{"formula": "InCrTeO₆", "sg": "#163", "xc": "r2SCAN+U", "mean Bader charge (In) [e]": 2.08, "mean Bader charge (Cr) [e]": 1.89, "mean Bader charge (Te) [e]": 3.44, "mean Bader charge (O) [e]": -1.24}
{"formula": "Sr₃Pd", "sg": "#62", "xc": "DFT-r2SCAN", "states at the Fermi level [per eV per atom]": 0.57}
{"formula": "Mg₄Au₂Ge", "sg": "#166", "xc": "DFT-r2SCAN", "mean Bader charge (Mg) [e]": 1.56, "mean Bader charge (Au) [e]": -2.37, "mean Bader charge (Ge) [e]": -1.51}
{"formula": "Ba₃LaMn₂O₈", "sg": "#38", "xc": "r2SCAN+U", "formation energy [eV/atom]": -2.83}
{"formula": "RbCuTiSeS₂", "sg": "#11", "xc": "DFT-r2SCAN", "electron mass (along b) [m_e]": 0.61, "electron mass (at 9° from the normal to the bc plane) [m_e]": 3.9, "electron mass (at 9° from c) [m_e]": 11}
{"formula": "In₈Te₁₂S₃", "sg": "#15", "xc": "r2SCAN+rVV10 shifted to the HSE06 gap", "refractive index at 589 nm (at 19° from a)": 2.67, "refractive index at 589 nm (at 20° from c)": 3.38, "refractive index at 589 nm (along b)": 4.73}
{"formula": "GaTeSe2", "sg": "P1", "xc": "r2SCAN+rVV10", "elastic constant (C11) [GPa]": 66.9, "elastic constant (C12) [GPa]": 9.9, "elastic constant (C13) [GPa]": 4.3, "elastic constant (C22) [GPa]": 25.4, "elastic constant (C23) [GPa]": 19.9, "elastic constant (C33) [GPa]": 58.7}
{"formula": "cubic LaNiO₃", "xc": "r2SCAN+U", "absorption of a small sphere in water (400 to 700 nm) [μm²/μm³]": 15, "absorption of a small sphere in water (700 to 1350 nm) [μm²/μm³]": 23}